Within vdW-DF, rhombohedral BaSrPBr in R3m, no. 160 (remark: without LO-TO splitting) is found to have a highest zone-center phonon of 234 cm-1.
hexagonal In2TaAlB8 in P6/mmm, no. 191 was studied in DFT-PBEsol (remark: without LO-TO splitting), where its highest zone-center phonon equals 866 cm-1.
Within r2SCAN+rVV10, monoclinic SnFBr in C2/m, no. 12 (at p = 2 GPa) (remark: without LO-TO splitting) is found to have a highest zone-center phonon of 303 cm-1.
orthorhombic hafnium diselenide (HfSe2) in Pnma, no. 62 was studied in DFT-PBEsol (remark: without LO-TO splitting), where its highest zone-center phonon equals 231 cm-1.
Within N12, Rh2PtGa in P4/mmm (remark: without LO-TO splitting) is found to have a highest zone-center phonon of 219 cm-1.
SrMgZnAl in F-43m (at 1.5 GPa) was studied in PET-OMAD-S (machine-learned potential) (remark: without LO-TO splitting), where its highest zone-center phonon equals 230 cm-1.
Within DFT (r2SCAN), rhombohedral Zn5S3SeTe in R3m, no. 160 (ε_biax = +3% in the (10-10) plane) (remark: without LO-TO splitting) is found to have a highest zone-center phonon of 315 cm-1.
Within DFT-PBEsol, tetragonal Mg2CdZnTe4 in P-4m2, no. 115 (remark: without LO-TO splitting) is found to have a highest zone-center phonon of 288 cm-1.
Within r2SCAN+rVV10, monoclinic GeSbTe3 in P21/m, no. 11 (at p = 0.5 GPa) (remark: without LO-TO splitting) is found to have a highest zone-center phonon of 190 cm-1.
trigonal Mg3Mn3Se4Te2 in P3m1, no. 156 (ε_biax = +2% in the (0001) plane) was studied in CHGNet 0.3.0+D3(BJ) (machine-learned potential) (remark: not the ground state; without LO-TO splitting), where its highest zone-center phonon equals 242 cm-1.
tetragonal W2IrRh in P4/mmm, no. 123 was studied in HSEsol (remark: without LO-TO splitting), where its highest zone-center phonon equals 210 cm-1.
Within DFT-PBEsol, orthorhombic VPd5 in Cmmm, no. 65 (remark: without LO-TO splitting) is found to have a highest zone-center phonon of 230 cm-1.
Within DFT-PBEsol, LuTaSe4 in P2/c (-3% uniaxial strain along [010]) (remark: without LO-TO splitting) is found to have a highest zone-center phonon of 269 cm-1.
monoclinic CaSF in C2/m, no. 12 (using the BaSF cell parameters) was studied in PET-MAD-S 1.6 (machine-learned potential) (remark: without LO-TO splitting), where its highest zone-center phonon equals 440 cm-1.
Within SevenNet-0 (machine-learned potential), PtPd2 in P-3m1 (+3% biaxial strain in the (0001) plane, other dimensions held) (remark: without LO-TO splitting) is found to have a highest zone-center phonon of 128 cm-1.
Within MACE-MPA-0 (machine-learned potential), Pb3PtS7Te in R3m (remark: without LO-TO splitting) is found to have a highest zone-center phonon of 297 cm-1.
Pb3ZnSTe3 in R3m (on the lattice of Pb3CdSTe3) was studied in PET-MAD-S 1.6 (machine-learned potential) (remark: doubtful: the cells may differ in a second way, such as a distortion that only some of them made, so their differences needn't come from the stated change; without LO-TO splitting), where its highest zone-center phonon equals 189 cm-1.
Within DFT (r2SCAN), NbO in P4/nmm (remark: without LO-TO splitting) is found to have a highest zone-center phonon of 517 cm-1.
orthorhombic MgHgCdS3 in Imm2, no. 44 was studied in DFT-PBEsol (remark: without LO-TO splitting), where its highest zone-center phonon equals 345 cm-1.
Within BLYP, cubic Y3AlN in Pm-3m, no. 221 (remark: without LO-TO splitting) is found to have a highest zone-center phonon of 389 cm-1.
rhombohedral SnGeSi3 in R3m, no. 160 was studied in DFT-PBEsol (remark: without LO-TO splitting), where its highest zone-center phonon equals 463 cm-1.
rhombohedral Sc2In2Al3N7 in R3m, no. 160 was studied in DFT-PBEsol (remark: without LO-TO splitting), where its highest zone-center phonon equals 709 cm-1.
trigonal CdBe7S5Se3 in P3m1, no. 156 (ε_biax = +1% in the (0001) plane) was studied in DFT-PBEsol (remark: without LO-TO splitting), where its highest zone-center phonon equals 630 cm-1.
Within DFT-PBEsol, AgInTe2O8 in C2/m (+3% biaxial strain in the (001) plane) (remark: doubtful: it relaxed to a cell whose proportions differ from the given one's by over 8%; without LO-TO splitting) is found to have a highest zone-center phonon of 779 cm-1.